First-principles data

Q: What does DD-PBE0 give for CaSnSe3 (Pnma)?
A: The calculated energy gap is 0.73 eV.

Q: What does GW (G0W0 from PBE) give for GaAlN2 (P3m1) (at 12 GPa)?
A: The calculated energy gap is 4.79 eV.

Q: What does r²SCAN0 give for orthorhombic B₂NP (#26) (+1.2% biaxial strain in the (001) plane)?
A: The calculated energy gap is 2.71 eV.

Task: estimate the r²SCAN+D3(BJ)-ATM result for tetragonal YZr₅Al₄ (#123).
Answer: calculated energy gap 0.00 eV